DFT results

compound  system  method  remark  segregation energy from a substitutional site in bulk Al3Sc (negative if bound) [eV]
silicon atom in place of aluminum at the Σ5 [001](310) symmetric tilt grain boundary in L12 Al3Sc  substitutional at an Al site 2.8 Å from the GB plane, one solute per 1.06 nm²  r2SCAN  not checked against measurements  -0.23